Simulation summary

- AgCo8 in I4/mmm, tetragonal: PET-OMat-S (machine-learned potential) (remark: without LO-TO splitting) top optical phonon 271 cm-1